Computed values

Task: estimate the PBE0-D3(BJ) on r²SCAN+rVV10 geometries result for one H2 molecule in BSG (Si$_{30}$B$_{8}$O$_{72}$, B:Si = 4:15) (at one supercell's bottleneck, ringed by 6 Si, 2 B and 8 O atoms and centred 2.05 Å from the nearest atom of the empty host, with a closest H–O contact of 2.11 Å) (remark: not checked against measurements; the glass is a bond-switching model).
Answer: permeation activation energy E$_{P}$ (maximum along the most favorable pathway through the glass, measured from the free gas) 0.38 eV and migration energy E$_{m}$ (deepest site to the peak of the lowest-barrier path across the glass) 0.52 eV